Within DFT (r2SCAN), S substituting for Al at the coincidence interface of RuAl(110) with Ti(0001) (one solute atom per 1.26 nm², matched at 10:18 surface cells, rotated by 5.3°, Ti strained by -2.2% and -4.2%) (remark: not checked against measurements; an idealized interface, with no sites tried inside the Ti; the conductor would break within itself first) is found to have a free-surface segregation energy from a substitutional site in bulk RuAl (negative if bound) (solute on the Ti fracture surface) of -1.91 eV.
Within HSE06 ΔSCF on r2SCAN geometries, an O atom (neighbours Ga at 1.93 Å (which has 4 O), Zn at 1.93 Å (4 O), In at 2.10 Å (5 O), Zn at 2.34 Å (5 O); H at 2.04 Å; 1.78 Å from the defect) at an O vacancy holding one H (charge -1; as H on metal; the missing O was bonded to 1 In, 1 Ga and 2 Zn; nearest metals Ga at 1.2 Å, Ga at 1.7 Å, Ga at 2.8 Å, Zn at 3.0 Å and In at 3.3 Å) in a-InGaZnO4 (cooling rate 3 K/ps) (remark: not checked against measurements; a learned potential made the glass; it may ionize in a larger cell; metals trap two of the electrons, and in HSE06 such forms are almost never as stable as charge +1; without the cell's charged background, about 0.2 eV higher per unit of positive charge) is found to have an O 1s XPS binding energy shift vs. the mean over O atoms in the defect-free film of -0.75 eV.
The band of the bend of OH bonded to two Hf (the higher in wavenumber of 2 such; 2 modes per cell) at the reacting site before the step O-H* + WF6 → O-WF5* + HF on hydroxylated (-111) surface of monoclinic HfO2 with 2.3 terminal OH/nm² and 2.3 bridging OH/nm² (lateral cell size 1.3 nm²) was studied in DFT-PBEsol (remark: not checked against measurements; rough, from few k-points), where its IR band intensity per simulation cell (sum over both field directions parallel to the surface) equals 220 km/mol.
A Ga atom (with a share of the trapped electrons; neighbours O at 1.85, 1.90, 2.04 and 2.31 Å; nearest metal Ga at 2.46 Å; 1.59 Å from the defect) at an O vacancy (charge 0; the missing O was bonded to 3 Ga; nearest metals Ga at 1.5 Å, Ga at 1.6 Å, Ga at 2.2 Å, Ga at 3.5 Å and Ga at 3.9 Å) in amorphous In-Ga-O with In:Ga = 1:5 was studied in DFT (r2SCAN) (remark: not checked against measurements; a learned potential made the glass; with the core hole its sign may differ), where its initial-state gallium 1s core-electron binding energy minus its mean value in the film without defects equals -0.18 eV and its initial-state Ga 1s core-level binding energy shift relative to the same atom in the defect-free structure equals 0.19 eV.
Interstitial Cr in anatase TiO2 in I41/amd was studied in DFT (r2SCAN), where its QTAIM charge of the Cr atom with the defect in the +6 charge state equals 2.27 e, its QTAIM charge of the Cr atom with the defect in the +5 charge state equals 2.15 e, its QTAIM charge of the Cr atom with the defect in the +4 charge state equals 2.00 e, its QTAIM charge of the Cr atom with the defect in the +3 charge state equals 1.81 e and its QTAIM charge of the Cr atom with the defect in the +2 charge state equals 1.51 e.
Within transition-state theory on HSE06-D3(BJ)//r2SCAN+rVV10, the reaction N-H* + Ru(PhEt)(Et-chd) → N-Ru(PhEt)(Et-chd·H)* (Ru(PhEt)(Et-chd) = (1-ethyl-1,4-cyclohexadiene)(ethylbenzene)ruthenium) on a-Si3N4 with an areal density of 4.3 per nm² for NH2 and 4.3 per nm² for NH (1.16 nm² slab cell, gas phase at 10 Pa) (remark: r2SCAN+rVV10 missed its lab check on sticking probabilities; a lower path may exist; crowded by its periodic images; its edge-sharing tetrahedra may be unusually reactive; one patch of a glass that a learned potential made; the path runs on past a lower product; the product can fall back, so it assumes a further step that takes 1 s; the slab has a lower form; with estimated vibrations) is found to have a log10 of the net rate per site in s⁻¹ at 150 °C, ignoring competing reactions of -23.1, a log10 of the net rate per site in s⁻¹ at 250 °C, ignoring competing reactions of -21.7, a log10 of the net rate per site in s⁻¹ at 350 °C, ignoring competing reactions of -20.7 and a log10 of the net rate per site in s⁻¹ at 450 °C, ignoring competing reactions of -20.0.
Within DFT (r2SCAN), the nitrogen-tin pair (NO–SnSi) in low quartz (silicon(IV) oxide) (charge state -1) (remark: such values missed their lab check) is found to have an initial-state Si 2p core-level shift ΔEB with respect to the perfect crystal for the atom at 3.4 Å from the defect centre of -1.08 eV, an O 1s binding energy shift from the defect-free crystal in the initial-state approximation, for one atom 3.4 Å from the defect centre (lower value of 2 site types at this distance) of -1.18 eV, an initial-state chemical shift of the oxygen 1s binding energy, referenced to the perfect lattice, for the atom with the higher value of 2 distinct kinds lying 3.4 Å from the centre of the defect of -0.77 eV, an initial-state Si 2p core-level shift ΔEB with respect to the perfect crystal for the atom at 3.5 Å from the defect centre of -0.66 eV, an initial-state O 1s core-level shift ΔEB with respect to the perfect crystal for the atom at 3.7 Å from the defect centre of -0.86 eV and an initial-state Si 2p core-level shift ΔEB with respect to the perfect crystal for the atom at 3.9 Å from the defect centre of -0.86 eV.
Within r2SCAN+rVV10, a free-standing (10-10) film of 8 cation layers cut from α (corundum, R-3c) Al2O3 (indexed on a 4.8 × 4.8 × 13.0 Å cell, 2×1 cell, bare, doped with 1 Y for Al per 123 Å² cell, dopants in the outermost cation layer) (remark: this method missed its lab check) is found to have a ΔE_seg of Y from the middle of the slab (favorable if < 0) of -2.087 eV per Y.
The reaction [C2H6N]* + HfCl4 → Cl* + [C2H6N]HfCl3 at a full inhibitor layer of (dimethylamino)trimethylsilane (bound by SiMe3(NMe2) → SiC3H9* + C2H6N*; 1.3 per nm²) on pristine C54-TiSi2(001) (1.57 nm² slab cell, gas phase at 10 Pa) was studied in transition-state theory on rev-vdW-DF2//r2SCAN+rVV10 (remark: not checked against measurements; from a constrained structure, not a true saddle; the slab has a lower form; the top may be a constrained point on the way into the layer; with estimated vibrations), where its log10 of the net rate per site in s⁻¹ at 150 °C, ignoring competing reactions equals 2.3, its log10 of the net rate per site in s⁻¹ at 250 °C, ignoring competing reactions equals 3.6 and its log10 of the net rate per site in s⁻¹ at 350 °C, ignoring competing reactions equals 3.1.
an isolated pair of neutral K and Hg atoms (lowest electronic state found, head-on collision, by centre-of-mass energy) was studied in scalar-relativistic CCSD(T) (remark: not checked against measurements), where its minimum interatomic separation R_min in a collision at 1 eV equals 2.576 angstrom, its minimum interatomic separation R_min in a collision at 3 eV equals 2.216 angstrom, its minimum interatomic separation R_min in a collision at 10 eV equals 1.804 angstrom, its minimum interatomic separation R_min in a collision at 30 eV equals 1.459 angstrom, its minimum interatomic separation R_min in a collision at 100 eV equals 1.131 angstrom and its minimum interatomic separation R_min in a collision at 300 eV equals 0.872 angstrom.
Within r2SCAN + dilute-defect thermodynamics, antisite aluminum on the lithium sublattice (AlLi) in Al-Li compound Al3Li in Pm-3m (remark: not checked against measurements) is found to have an effective energy of formation of the defect at low temperature, stoichiometric crystal of 0.25 eV.
Within r2SCAN-D4//PBE0-D3(BJ), the gas-phase reaction Al(iPr-amd)(C2H5)2 → Al(iPr-amd)(C2H5) + C2H5 (iPr-amd: N,N'-diisopropylacetamidinate) (remark: not checked against measurements) is found to have an enthalpy of reaction at 298 K of 303.3 kJ/mol.
Within RPBE, Cu (copper) in Fm-3m ([110] compression with full transverse and shear relaxation) (remark: past the first instability in r2SCAN) is found to have a true stress in compression at 8% strain of 19.1 GPa, a true stress in compression at 10% strain of 27.4 GPa, a true stress in compression at 12% strain of 37.9 GPa, a true stress in compression at 14% strain of 50.8 GPa, a true stress in compression at 16% strain of 66.6 GPa and a true stress in compression at 18% strain of 85.9 GPa.
an extra Cu atom in phosphosilicate glass with one P to eight Si (mean over cells' lowest sites) was studied in PBEsol on r2SCAN geometries (remark: not checked against measurements; the glass is a bond-switching model), where its (+2/+1) level relative to the valence band maximum equals 0.02 eV and its (+1/-1) level relative to the valence band maximum equals 3.19 eV.
wurtzite Ga0.75Sc0.25N doped with 8.33% Lu on the cation sites (cell relaxed to zero stress, single Ga32Sc12Lu4N48 SQS, all units switched together via the layered hexagonal phase) was studied in DFT (LDA) (remark: not checked against measurements), where its polarisation switching barrier equals 195.9 meV per formula unit, its ΔE between final and initial polarization states, E_final − E_initial, with dopants kept on their original sites equals 7.5 meV per formula unit and its spontaneous polarisation along c, taken as half the switched charge equals 116.6 μC/cm2.
Nb solute atom at the Σ9 (114) symmetric tilt grain boundary about the [1-10] axis in body-centred cubic Mo (one segregated atom for every 0.84 nm² of boundary) was studied in RPBE (remark: the same calculation in r2SCAN missed its lab check), where its segregation energy at the most stable site, relative to a substitutional site in bulk Mo (negative = favorable segregation) equals -0.49 eV.